crystal	symmetry	method	remark	net magnetic moment [μB per atom]
SrMg2N2	P-3m1	HSE06	-	0.00
orthorhombic Fe1 Ru2 Ta3	Cmmm	r2SCAN	the magnetic order is undecided	0.35